DFT results

r2SCAN+rVV10 gives half-Heusler PdMgSb [F-43m] a ΔEf of -0.65 eV per atom.
r2SCAN+rVV10 predicts that Ta5TiS [P4/nmm] has a magnetic moment per atom of 0.00 μ_B/atom.